{"compound": "ZnInGaO₄", "space_group": "R3m", "system": "germanium at the indium position (Ge_In), ordered structure, +1 charge state", "method": "DFT (r2SCAN)", "distance from Ge to O (the 3 nearest O) [Å]": 1.95, "stretching force constant between Ge and O (the 3 nearest O) [eV/Å²]": 4.0, "distance from Ge to O (the 4th to 6th nearest O) [Å]": 1.97, "stretching force constant between Ge and O (the 4th to 6th nearest O) [eV/Å²]": 3.1}
{"compound": "ZnO", "system": "germanium at the zinc position (Ge_Zn), net charge +2 e", "method": "DFT (r2SCAN)", "distance from Ge to O (the 4 nearest O) [Å]": 1.80, "stretching force constant between Ge and O (the 4 nearest O) [eV/Å²]": 17.9}
{"compound": "α-Al2O3", "space_group": "R-3c", "system": "Ge on Al's site, charge +1", "method": "hybrid DFT (HSE06)", "distance from Ge to O (the 3 nearest O) [Å]": 1.85, "stretching force constant between Ge and O (the 3 nearest O) [eV/Å²]": 11.3, "distance from Ge to O (the 4th to 6th nearest O) [Å]": 1.95, "stretching force constant between Ge and O (the 4th to 6th nearest O) [eV/Å²]": 4.4}